Computed values

A C atom (in C3H7Si; bonded to 2 H, C and Si) of reacted Si(nPr)Cl3 (split into C3H7Si (on W) and 3 × Cl (on W)) on bare W(110) (coverage 0.88 per nm²) was studied in RPBE ΔSCF on r²SCAN+rVV10 geometries (remark: not checked against measurements; other products may be lower), where its core-level C 1s binding-energy shift (relative to C bonded to 2 H, C and Si in gaseous Si(nPr)Cl3, after adding the adsorbate-free surface's work function) equals -1.82 eV.
Within PBE0-D3(BJ), the gas-phase reaction Ti(NMe2)(OiPr)3 → Ti(OiPr)3 + NMe2 is found to have a Ti-N internuclear distance to the outgoing ligand in the undissociated reactant of 1.888 angstrom, a total Mayer-Wiberg bond order to the leaving ligand of 1.00, a k_rel (relaxed force constant) of the bond undergoing dissociation of 328 N/m, a net Bader charge on the leaving group in the reactant of -0.49 e and an electronic dissociation energy to frozen fragments of 344 kJ mol⁻¹.
Within LDA, Zn and Ge co-doped wurtzite GaN (4.17% and 4.17% of cation sites, respectively) (unstressed single-domain crystal, disorder represented by a single Ga44Zn2Ge2N48 quasirandom cell) (remark: not checked against measurements) is found to have a piezoelectric stress constant e33 of 0.80 C/m², a piezoelectric stress constant e31 of -0.46 C/m², a piezoelectric stress constant e15 of -0.32 C/m² and an e31,f of -0.66 C/m².
Within r²SCAN+rVV10, the etch step *Hf + *OH + HF(g) + H2O(g) → *Hf-F + H2O(g) + H2O(g) (HF turning OH into H2O, with H2O as the proton's relay) on monoclinic HfO2(-111), hydroxylated (2.3 nm⁻² terminal OH, 2.3 nm⁻² bridging OH, 2.3 nm⁻² H2O) (in-plane supercell area: 1.31 nm2) is found to have a ZPVE correction to the pre-reaction co-adsorption energy of both molecules of 0.17 eV and a ZPE correction to the reaction energy (separated reactants → separated products) of -0.01 eV.
Within harmonic transition-state theory on r²SCAN+rVV10//rev-vdW-DF2, Rh(CH2CHCHCH)* → Rh* + CH2CHCHCH* on the Rh(111) surface (remark: the same calculation in rev-vdW-DF2 missed its lab check on barriers; the slab's lower magnetic state isn't used) is found to have a log10 k_fwd (s⁻¹) at 200 °C of 7.5, a log10 k_fwd (s⁻¹) at 300 °C of 8.5, a log10 k_fwd (s⁻¹) at 400 °C of 9.2 and a log10 k_b (s⁻¹ per site, unit coverages) at 300 °C of 10.9.
thermal ALD of Ir on Ir(111) from Ir(EtCp)(CO)2, then chd (doses: 10 Pa for 2 s then 100 Pa for 10 s, with 5 s purges, chd: 1,3-cyclohexadiene) was studied in a mean-field microkinetic model on rev-vdW-DF2 (worse than guessing on published processes) (remark: this model missed its lab check; the precursor already loosens a ligand as it lands; the model has no sink for the precursor's carbon, so any that stays limits growth; by-products leave only because the model's crowding weakens their binding; self-limited growth, with solid C favoured; growth that counts as self-limited may still rise with the dose), where its net growth per cycle of iridium at a deposition temperature of 300 °C equals 4.1 atoms/nm² and its net growth per cycle of iridium at a deposition temperature of 400 °C equals 1.1 atoms/nm².
The reaction Si-O + H2O → Si-OH + H-O of one molecule with one Si-O bond in amorphous MgSiO3 (at one 1.55 Å bond picked for a low transition state, with the attacked Si bonded to 4 O, and the leaving O to 1 Si and 1 Mg at an angle of 151° to the bond) was studied in r²SCAN+rVV10 (remark: not checked against measurements; a learned potential made the glass; other bonds change too; the search is unsure in glasses with a metal), where its energy of the unreacted molecule adjacent to the bond vs. the isolated molecule and guest-free glass equals -0.60 eV.
The O atom (of those within 4 Å) whose 1s level changes most at an O vacancy (charge +2) in amorphous InGaZnO4 quenched at 270 K/ps was studied in r²SCAN with a full core hole (remark: such values missed their lab check; a learned potential made the glass; some sites aren't minima in HSE06; some sites include a lasting rearrangement of the glass), where its average shift in the center of gravity of the O K-edge absorption spectrum relative to the same atom without the defect (16 sites) equals -0.01 eV, its minimum signed shift among 16 sites of the O K-edge NEXAFS centroid from that of the same atom in the defect-free cell equals -0.48 eV, its shift of the intensity-weighted mean energy of the oxygen K-edge absorption from the same atom's defect-free value, maximum over 16 sites equals 0.32 eV, its site-to-site variation in the centroid shift of the oxygen K-edge absorption spectrum (1σ, 16 sites) equals 0.22 eV, its O K-edge absorption centroid shift relative to the same atom without the defect, averaged over the 3 sites coordinated by 1 In and 2 Ga equals -0.13 eV and its shift of the centroid of the O K-edge absorption (relative to the same atom without the defect, mean over the 4 sites where it's bonded to 1 In, 1 Ga and 2 Zn) equals -0.06 eV.
Within PBE0-D3(BJ)//ωB97X-D3(BJ), the gas-phase dissociative ionization e⁻ + SbH2(NEtMe) → SbH(NEtMe) + H⁺ + 2 e⁻ (remark: not checked against measurements) is found to have a thermochemical threshold at 0 K of 16.17 eV.
Within r2SCAN, interstitial H next to interstitial H in wurtzite BeO (space group P63mc) (charge 0) is found to have an average Bader charge of 3 Be atoms 1.7 Å from the defect center of 1.73 e, an average Bader charge of 6 O atoms 2.0 Å from the defect center of -1.71 e, an average Bader charge of 3 Be atoms 2.3 Å from the defect center of 1.72 e and an average Bader charge of 2 Be atoms 3.2 Å from the defect center of 1.72 e.
the Si(NH2)2F-NH2 + H3O⁺ acid hydrolysis reaction in water (Si–N cleavage, silicon nitride cluster model) (extra explicit waters: 3, etchant: 1 M, mechanism: associative) was studied in DLPNO-CCSD(T)/CBS//B3LYP-D4 plus ωB97M-V/SMD solvation (remark: this method missed its lab check; the vibrations don't confirm a saddle), where its Gibbs free energy of TS4 (Si–O bond formation) relative to the separated reactants at 25 °C equals -40.3 kJ mol⁻¹.
The etch step PF3(g) → F (on 2 Mg) + PF2 (on 2 Mg and 1 O) (PF3 breaking its P-F bond) on bare MgO(100) (1.41 nm² cell) was studied in r²SCAN+rVV10 (remark: the saddle covers only a later part of the step; the saddle may be that of another motion), where its scissile F–P bond length in the transition structure equals 3.39 angstrom.
Within LDA, polar Pca2₁ Hf0.5Zr0.5O2 containing Gd on 6.25% of cation sites together with compensating O-site vacancies on 1.56% of O sites (ε_biax = +3%, (111) film, one Hf15Zr15Gd2O63 SQS, monodomain, axes: 1 long, 3 along P (P = 0 in fluorite)) (remark: not checked against measurements) is found to have an effective d33 of a film clamped by its substrate, along the film normal of 2.30 pm/V.
the short-circuited TiN(111)/Pca2_1-ZrO2(001)/TiN(111) heterostructure with each electrode terminated by its Ti plane (8 cation monolayers, rocksalt TiN epitaxially strained to the ferroelectric, atomically sharp interfaces, monodomain, P referenced to the Fm-3m fluorite phase) was studied in PBEsol on r²SCAN+rVV10 geometries (remark: not checked against measurements; a band edge is near the Fermi level in r2SCAN+rVV10, so carriers may spill into the film), where its electric field across the film thickness (negative when opposing the polarisation) equals -2.7 MV/cm.
the gas-phase dissociative electron attachment e⁻ + Si(CH2tBu)(OMe)3 → Si(OMe)3 + CH2tBu⁻ was studied in B2GP-PLYP-D3(BJ)//ωB97X-D3(BJ) (remark: not checked against measurements), where its thermochemical threshold at 0 K equals 3.93 eV.
As on P's site in zinc-blende AlP (space group F-43m) (neutral) was studied in PBEsol, where its As–Al distance to the 4 nearest Al neighbors equals 2.43 angstrom and its k_stretch(As–Al) for the 4 nearest Al atoms equals 6.4 eV/Å².